With PBEsol+SOC, we obtain for Al2 Cr1 Ir1 (Fm3̄m, No. 225) a magnetic moment of 0.7 Bohr magnetons per atom.
Calculations on a neutral Ba vacancy (4-fold site) in As2 Ba5 (P1̄, No. 2) (28-site supercell) with r²SCAN yield a DOS within ~0.4 eV of EF of 0.826 states/eV per atom.
Calculations on the (0001) face of Ni3Sn-type UPt₃ (d_slab = 7.4 Å) with HISS (remark: doubtful) yield a work function Φ of 4.5 eV.
Calculations on the (100) surface of Sr5O4 (I4/m) (8.2 Å film) with DFT-LDA (remark: doubtful: it includes the strain energy of another functional's geometry) yield a surface formation energy of 0.7 J/m2.
Calculations on a thin (100)-oriented layer of Sc3 Se1 Si1 (approximately 15 Å thick, indexed in the unit cell of the ordered structure) with MS0 yield a work function Φ of 2.9 eV.
Calculations on GeGaSbSe (P3m1) with r2SCAN+D3(BJ) yield an E_form of -0.3 eV per atom.
Calculations on Ge1 O1 Sc1 (P4/nmm, No. 129) with GGA-PBEsol yield a V/N of 15 Å³ per atom.
With r²SCAN, we obtain for the (010) face of Hf1 N2 Zr3 (Amm2, No. 38) (d_slab = 15.2 Å) a DOS within ~0.2 eV of EF of 0.580 states/eV per atom.
With GGA-PBEsol, we obtain for O12 Re1 U3 (Im3̄m, No. 229) a G_VRH of 59.53 GPa, a Young's modulus E in the Hill approximation of 159.2 GPa, a maximum zone-centre vibrational frequency of the computational cell of 725.8 cm^-1, a maximum site-projected spin moment of 0.154 μ_B, a VRH Poisson's ratio of 0.337 and an aggregate compressional wave velocity VP of 5.957 km/s.
With MACE-MPA-0 (machine-learned potential), we obtain for Pt replacing Au in Au2 Sn3 (R3̄c, No. 167) (1 of 12 replaced) a substitution energy of -1.0 eV.
Calculations on La1 Sc1 Zn2 (P4/mmm, No. 123) with GGA-PBEsol yield a V/N of 21 Å³ per atom.
Calculations on Ag2 In1 Sn3 Zr2 (Fmmm, No. 69) with DFT-LDA (remark: doubtful: it includes the strain energy of another functional's geometry) yield an E_form of -0.3 eV per atom.
With vdW-DF-cx, we obtain for a thin (110)-oriented layer of Ag4 Zr1 (~14 Å thick ({210} of the parent cubic lattice)) a DOS within ~0.2 eV of EF of 0.414 states/eV per atom.
Calculations on the (110) surface of Ti3NbRu4 (P4/mmm) (6.5 Å film) with GGA-PBEsol yield a surface formation energy of 2.7 J/m2.
With N12-SX, we obtain for Pb replacing Sn in Ba3 O7 Sn2 (I4/mmm, No. 139) (1 of 4 replaced) a calculated largest gap near EF of 2.772 eV and a calculated gap between the highest occupied and lowest unoccupied levels of 2.772 eV.
Calculations on a (100) film of BaRhPdSb2 (about 9 Å thick (on the ordered crystal's own axes)) with DFT-LDA yield a DOS within ~0.2 eV of EF of 0.686 states/eV per atom.
With HSE, we obtain for Li replacing Si in Nb1 Pd1 Si1 (Pnma, No. 62) (Li doping level: 12.5%) a DOS within ~0.4 eV of EF of 0.396 states/eV per atom.
Calculations on a neutral Mn-on-Y antisite in Y2CrMnO6 (P21/c) (40-atom cell) with HSE (remark: not the ground state) yield a net μ_spin per cell of 32 μ_B and a maximum site-projected spin moment of 4.376 μ_B.
Calculations on the (112̄0) face of B2 Ga1 P2 Sb1 (P3m1, No. 156) (d_slab = 9.0 Å) with HSE yield a calculated band gap Eg of 0.9 eV.
Calculations on an ultrathin sheet of Mo1 S1 Se1 with r2SCAN+D3(BJ)-ATM yield an ionization potential of 5.8 eV.
With DFT-LDA, we obtain for the (100) face of Se5 Si1 Y5 (C2/m, No. 12) (d_slab = 18.2 Å) (remark: doubtful: it includes the strain energy of another functional's geometry) a surface formation energy of 1.4 J/m2.
With HSE03, we obtain for Ga1 In3 P2 Sb2 (Pm, No. 6) a DOS within ~0.4 eV of EF of 0.064 states/eV per atom.
Calculations on a neutral P vacancy (site 5 of 6) in Al2 Ga1 In3 P6 (Pm, No. 6) (24-atom simulation cell, with respect to the elemental phases) with GGA-PBEsol yield an energy of formation of 3.0 eV.
Calculations on Hf1 O10 Y4 Zr1 (P1̄, No. 2) with HISS yield a calculated largest gap near EF of 6.920 eV and a calculated gap between the highest occupied and lowest unoccupied levels of 6.920 eV.